Simulation summary

Na3In2GaO6 (space group P-31m), -1% uniaxial strain along [0001]; evGW0@r2SCAN; theoretical direct gap E_g,dir 4.412 eV